Simulation summary

When Al1 As1 Ca2 O6 [Fm-3m] is calculated with MACE-MPA-0 (machine-learned potential), the shear modulus (Hill average) is 119.6 GPa, the Young's modulus (Hill average) is 288.1 GPa, the elastic constant C11 is 277.6 GPa, the elastic constant C12 is 105.3 GPa, the elastic constant C44 is 148.9 GPa and the Poisson's ratio (Hill average) is 0.205.

We ran r2SCAN+D3(BJ) on Li2ScYSe4 [P2/m] (remark: doubtful: it includes the strain energy of another functional's geometry) and found that its formation energy is -1.92 eV per atom.

We ran HSE on dolomite-type BaB2SnO6 and found that its volume is 12.9 Å³ per atom.

When MoP (molybdenum phosphide) [P-6m2] is calculated with OFR2, the density of states within about 0.4 eV of the Fermi level is 0.410 states/eV per atom.

When In4GeSb2S [I-42m] is calculated with PET-MAD-S 1.6+D3(BJ) (machine-learned potential), the volume is 30.7 Å³ per atom.

When Ge1 Ti1 Zr1 [I4/mmm] is calculated with PET-OMat-S (machine-learned potential), the highest zone-centre vibration of the computed cell is 300.9 cm⁻¹.

When F2 Li1 Rb1 [Cmcm] is calculated with GGA-PBEsol, the static dielectric constant is 6.7.

When Hg1 Mg4 S2 Se3 [R3m] (+2.4% shear deformation between [11-20] and [0001]) is calculated with r²SCAN, the energy relative to the unstrained cell is 0.701 meV/atom and the shear stress is 0.369 GPa.

We ran OFR2 on As1 Se1 Y2 [Pmmn] (at the lattice parameters of La2AsSe) and found that its density of states within about 0.2 eV of the Fermi level is 0.364 states/eV per atom.

When Ga1 In3 Pd4 Sn4 [P-43m] is calculated with HSE, the computed band gap is 0.00 eV.

We ran GGA-PBEsol on As1 P2 S3 Sc6 [C2/m] and found that its density of states within about 0.4 eV of the Fermi level is 0.374 states/eV per atom, its shear modulus (Hill average) is 65.88 GPa, its Young's modulus (Hill average) is 162.7 GPa, its highest zone-centre vibration of the computed cell is 351.7 cm⁻¹, its energy of mixing from Sc2AsS and Sc2PS in the R-3m structure is 1.673 meV/atom and its Poisson's ratio (Hill average) is 0.235.

We ran MACE-MPA-0 (machine-learned potential) on TiTe (titanium monotelluride) [I41md] (at the lattice parameters of HfTe) and found that its lowest optical phonon at the zone centre (negative if imaginary) is 86.01 cm⁻¹.